First-principles data

Q: What does PBEsol give for TaWC2 in Pmm2?
A: The density of states within about 0.4 eV of the Fermi energy is 0.556 states/eV per atom.

Task: estimate the rSCAN result for AgNa₃Ge₂S₆ in P1.
Answer: calculated band gap 1.9 eV

Q: What does r²SCAN give for Si₅GeN₈ in I4̄?
A: The calculated band gap is 4.1 eV.

Task: estimate the LDA result for a sheet of GeS2 in P42/nmc (3 layers).
Answer: E_vac − E_CBM 4.8 eV

Q: What does PBEsol give for the (001) surface of Ni-Fe compound NiFe in C2/m (4.3 Å thick layer)?
A: The ⟨dNN⟩ is 2.344 Å, the extent of the slab's atomic coordinates along the surface normal is 2.818 Å and the minimum nearest-neighbour distance is 2.344 Å.

Q: What does PBEsol give for the (100) surface of Ge₃C in P4̄m2 (16.3 Å thick layer)?
A: The work function φ is 4.4 eV.

Q: What does LDA give for the (110) surface of NbMoCr₂N₂ (niobium molybdenum chromium nitride) in P4mm (4.2 Å thick layer) (remark: doubtful)?
A: The calculated band gap is 0.0 eV.

Task: estimate the HSE06 result for the (010) surface of Ag₄GeCS₆ in Cm (17.7 Å thick layer).
Answer: E_vac − E_CBM 4.5 eV

Q: What does LDA give for a two-dimensional crystal of WMoTe₄ (tungsten molybdenum telluride) in Cm (layer number N = 1)?
A: The calculated band gap is 1.2 eV.

Task: estimate the LDA result for a neutral Bi-on-Sb antisite defect in a sheet of BiSbTe₃ (simulation box of 20 atoms).
Answer: E_vac − E_CBM 4.5 eV

Task: estimate the revPBE result for the (100) surface of CaCo₂P₂ (calcium cobalt phosphide) in I4/mmm (5.8 Å thick layer).
Answer: density of states within about 0.2 eV of the Fermi energy 0.519 states/eV per atom and largest local spin magnetic moment μ_spin 0.002 μB

Q: What does r²SCAN give for the (010) surface of In₃NPAs in Cm (8.1 Å thick layer)?
A: The E_vac − E_CBM is 4.2 eV.

Task: estimate the r2SCAN+rVV10 result for the (010) surface of MoP₂ (molybdenum phosphide) in Cmc2₁ (22.3 Å thick layer).
Answer: work function φ 4.9 eV

Task: estimate the PBE result for the (110) surface of half-Heusler NiMnSb in F-43m (6.3 Å film) (remark: doubtful).
Answer: density of states within about 0.2 eV of the Fermi energy 0.374 states/eV per atom

Task: estimate the PBE result for the Ni-Cu-Al compound NiCuAl₂ in P4/mmm.
Answer: volume per atom 13 Å3/atom

Q: What does WC give for a Zn dopant on a Co site in Co-Ni-Al compound CoNiAl₂ in P4/mmm (substitution level 1/8)?
A: The density of states within about 0.4 eV of the Fermi energy is 0.486 states/eV per atom, the spin polarisation of the electronic states near the Fermi level is 0.03 %, the total spin magnetic moment of the cell is 2.292 μB and the largest local spin magnetic moment μ_spin is 0.477 μB.

Q: What does MACE-MPA-0 (machine-learned potential) give for AgAl6 in C2/m?
A: The Hill shear modulus is 20.47 GPa and the polycrystalline Young's modulus (Hill) is 56.74 GPa.

Task: estimate the vdW-DF-C09 result for HgSc₃NaSb₃As in R3m.
Answer: hole effective mass (harmonic mean over directions) 0.597 m0

Task: estimate the PBE+D3(BJ) result for a two-dimensional crystal of HfNbSe₄ (hafnium niobium selenide) in P2/m (2 ML).
Answer: ⟨dNN⟩ 2.618 Å, geometric thickness (center to center of the outermost atoms) 9.384 Å and average layer spacing d_avg 6.080 Å

Task: estimate the PBEsol result for the (110) surface of CoNi₂Si₆ (cobalt nickel silicide) in Immm (6.2 Å thick layer).
Answer: work function φ 4.9 eV

Task: estimate the PBE+D3 result for CsRb₂Sn₃I₉ (cesium rubidium tin iodide) in P3̄m1.
Answer: hole effective mass (harmonic mean over directions) 0.046 m0

Task: estimate the r²SCAN result for the (010) surface of CoTe₂ (cobalt telluride) in Pnnm (18.6 Å thick layer).
Answer: work function φ 4.8 eV

Task: estimate the r²SCAN result for a two-dimensional crystal of GeBrI in P3m1 (2 ML) (remark: doubtful).
Answer: E_vac − E_CBM 3.5 eV

Task: estimate the r²SCAN result for a neutral vacant Te site (next to 2 Cd and 2 Zn) in Zn₂CdSTe₂ in Cm (relative to the pure elements, supercell of 36 atoms).
Answer: energy of formation 2.3 eV

Task: estimate the PBEsol result for SiGe3O8 in C2.
Answer: conduction-band effective mass 0.50 m0

Q: What does PBEsol give for a neutral Sn-on-Si antisite (site 6 of 6) in Sn2Si3 in Cm (30-atom cell, Si-rich)?
A: The energy of formation is -0.7 eV.

Task: estimate the vdW-DF-C09 result for CdSnP₂ (cadmium tin phosphide) in R3m (remark: doubtful: it includes the strain energy of another functional's geometry).
Answer: formation energy from the elements 0.0 eV per atom
Experimentally, CdSnP2 (I-42d) has a formation enthalpy of -89.8 kJ/mol, or -0.233 eV/atom.

Q: What does PBEsol give for a neutral W-on-Ta antisite defect in Ta-Nb-W-Mo compound TaNbW₅Mo in R3m (simulation box of 32 atoms)?
A: The density of states within about 0.4 eV of the Fermi energy is 0.432 states/eV per atom.

Q: What does PBEsol give for V₃S₄ (vanadium sulfide) in P6₃/m?
A: The calculated band gap is 0.0 eV.

Task: estimate the LDA result for RuPd₂NiGe₂ (ruthenium palladium nickel germanide) in P4̄m2 (remark: doubtful: it includes the strain energy of another functional's geometry).
Answer: formation energy from the elements -0.3 eV per atom

Task: estimate the PBE result for the (11-20) surface of PdAu in R-3m (8.6 Å film).
Answer: work function φ 5.1 eV

Q: What does HSE06@PBE give for a two-dimensional crystal of SnGeSb₄Te₈ in P2/m (layer number N = 1)?
A: The E_vac − E_CBM is 4.0 eV.